Hf0.5Zr0.5O2 (orthorhombic, (100) orientation) on SiO2 (amorphous), Zr atom (bonded to 7 O at 2.09 to 2.32 Å; 3.8 Å from the defect's centre; 3.6 Å into the orthorhombic Hf0.5Zr0.5O2 from the interface) at interstitial H (charge +1; 2.2 Å into the orthorhombic Hf0.5Zr0.5O2 from the interface) in a stack by HSE06 hybrid DFT (remark: one small model of the interface; the alloy is an ordered stand-in) => ground-state Zr partial charge from intrinsic atomic orbitals 1.64 e